Calculated properties

Within r2SCAN, Ti3Zn2Al (space group P4/mmm) is found to have a D(E_F) of 0.40 per eV per atom.
Within r2SCAN, Al₅ZnCo₆ (space group Cmmm) is found to have a D(E_F) of 0.20 per eV per atom.
Au₂AgMg₃YGd₂ (space group Amm2) was studied in r2SCAN, where its D(E_F) equals 0.71 per eV per atom.
Rh₂YSi₂ (space group P4/nmm) was studied in r2SCAN, where its D(E_F) equals 0.53 per eV per atom.
Within r2SCAN, Co₄LaSi₄ (space group I4/m) is found to have a D(E_F) of 0.28 per eV per atom.
Within r2SCAN, AlCuNi₃La (space group P2/m) is found to have a D(E_F) of 0.70 per eV per atom.
Within r2SCAN, Ra4Au (space group Pm-3m) is found to have a D(E_F) of 0.47 per eV per atom.
Within r2SCAN, Pt₅Pd₂Rh (space group Fmmm) is found to have a D(E_F) of 1.10 per eV per atom.